Simulation summary

compound	theory	remark	reaction enthalpy ΔrH at T = 298 K [kJ/mol]
gas-phase reaction SiBr(CH3)3 → Si(CH3)3 + Br	r2SCAN-D4//PBE0-D3(BJ)	not checked against measurements	410.6